When MgHg4SeTe4 (R3m) is calculated with LDA, the calculated band-gap energy is 0.00 eV.
We ran PBEsol on InGa₃P₂Sb₂ (C2) and found that its calculated band-gap energy is 0.46 eV.
We ran HSE06 on HfTaGaC (P-3m1) (+1% biaxial strain in the (11-20) plane, other dimensions held) and found that its calculated band-gap energy is 0.00 eV.
When ZnTa₃B₈ (P6/mmm) (keeping the MgTa₃B₈ lattice) is calculated with HSE06, the calculated band-gap energy is 0.00 eV.
We ran r2SCAN on Mg₆AuAg (I4/mmm) and found that its calculated band-gap energy is 0.00 eV.
When Nb₉Fe₂Ru (C2/m) (under biaxial strain of -1% in the (001) plane) is calculated with PBEsol, the calculated band-gap energy is 0.00 eV.
We ran SCAN+rVV10 on YAgS2 (P3m1) and found that its calculated band-gap energy is 2.45 eV.
We ran rSCAN on Sr₃TiAl₂O₉ (P3̄m1) (under biaxial strain of -1% in the (0001) plane) and found that its calculated band-gap energy is 0.00 eV.
We ran HSE06 on ordered K₁.₇₅Na₀.₂₅Se (P4̄3m) and found that its calculated band-gap energy is 3.02 eV.
When ordered Mg₀.₅Zn₀.₅S (I4₁/amd) is calculated with BEEF-vdW, the calculated band-gap energy is 1.02 eV.
We ran HSE03 on W3MoAl2C2 (P3m1) and found that its calculated band-gap energy is 0.00 eV.
We ran HSEsol+SOC on BaPdZnAl (R3m) and found that its calculated band-gap energy is 0.00 eV.
When CuCd2AlSe4 (I-42m) is calculated with optB88-vdW, the calculated band-gap energy is 0.67 eV.
We ran HSE06 on Sr4ZnCd (Cmmm) and found that its calculated band-gap energy is 0.00 eV.
We ran DD-r2SCANH+SOC on RbKCa₂Sb₂ (P4mm) and found that its calculated band-gap energy is 2.72 eV.
We ran LDA on La₂InCuSi₂ (P6̄m2) (keeping the La₂AgCuSi₂ lattice) and found that its calculated band-gap energy is 0.00 eV.
We ran WC on Ti₆SnTe₂ (P6̄2m) and found that its calculated band-gap energy is 0.00 eV.
We ran HSE06 on Sc2O3 (Pbcn) and found that its calculated band-gap energy is 5.41 eV. In experiments on Sc2O3 (Ia-3), the band gap is 5.9 eV (single crystal).
When CoInSb (F4̄3m) is calculated with PBEsol, the calculated band-gap energy is 0.00 eV.
When PdCuZn (I4mm) (keeping the PdAuZn lattice) is calculated with r2SCAN, the calculated band-gap energy is 0.00 eV.
We ran HSE06 on TiCr₅ (C2/m) (under biaxial strain of -2.4% in the (010) plane, other dimensions fixed) and found that its calculated band-gap energy is 0.00 eV.
We ran PBEsol on MgBe3Se4 (P-43m) and found that its calculated band-gap energy is 2.59 eV.
When Ta₃VC₄ (Pm3̄m) is calculated with HSE06, the calculated band-gap energy is 0.00 eV.
When Mg2CdZnO4 (R-3m) is calculated with LDA, the calculated band-gap energy is 1.79 eV.